Calculated properties

DFT-PBEsol gives PbB2GeO6 (space group R-3) (remark: without LO-TO splitting) a highest Γ-point phonon frequency of 1219 cm^-1.
DFT-PBEsol gives CsGeTeS2 (space group P1) (on the lattice of CsSnTeS2) (remark: without LO-TO splitting) a highest Γ-point phonon frequency of 406 cm^-1.